Simulation summary

Calculations on the gas-phase dissociative ionization e⁻ + Fe(iPr-amd) → Fe⁺ + iPr-amd + 2 e⁻ (iPr-amd: N,N'-diisopropylacetamidinato) with PBE0-D3(BJ)//ωB97X-D3(BJ) (remark: not checked against measurements; a ground state's spin is unsure) yield a thermochemical threshold energy at 0 K of 10.58 eV.

With PBEsol, we obtain for Y-substituted wurtzite Al₀.₆₇Sc₀.₃₃N (8.33% cation-site substitution) ((0001) film, +3% biaxial strain, one Al₂₈Sc₁₆Y₄N₄₈ SQS, single-domain) (remark: not checked against measurements) an elastic constant C11 of 251 GPa, an elastic constant C12 of 141 GPa, an elastic constant C13 of 132 GPa, an elastic constant C33 of 106 GPa and an elastic constant C44 of 116 GPa.

With HSE06, we obtain for H_i defect in amorphous Ga-Zn oxide, cation ratio Ga:Zn = 5:1 (174-atom supercell, sample 8, E_F at the CBM, referenced to ½H₂) (remark: a learned potential made the glass; not checked against measurements) a formation energy at the most stable site (charge +1) of -0.18 eV, a formation energy at the most stable site (charge -1, counting only the hydride at -1) of 0.32 eV and a formation energy at the most stable site (charge -1, as a hydroxyl beside two trapped electrons) of 0.15 eV.

Calculations on the 180° domain wall on (11-20) in R3c LiNb0.364Ta0.636O3 (the Y wall, one random arrangement of 220 sites) with r²SCAN+rVV10 yield a lattice constant a (of a single domain) of 5.116 Å and a lattice constant c (of a single domain) of 13.79 Å.